Ni6AlTe2 (I4mm) | MS1 (remark: doubtful: it includes the strain energy of another functional's geometry) | ΔE$_f$ -0.30 eV atom⁻¹
InGa$_5$P$_2$Sb$_4$ (P3m1), under 4 GPa | r²SCAN | lattice constant a 4.122 Å | unit-cell parameter c 20.63 Å | ρ 5.539 g/cm³ | average nearest-neighbor distance ⟨d$_{NN}$⟩ 2.493 Å | shortest bond length from In to its first coordination sphere 2.689 Å | largest In–ligand distance in the first coordination shell 2.744 Å
V4W (R-3m) | PBEsol+DMFT | maximum PM-phase persistent d-shell moment 0.312 μ_B | instantaneous d-shell moment (maximum over sites) 1.904 μ_B | quasi-particle mass in units of the bare band mass 1.291
Ca3FeRuS8 (R3m) | PBEsol | V/N 20.7 Å³ per atom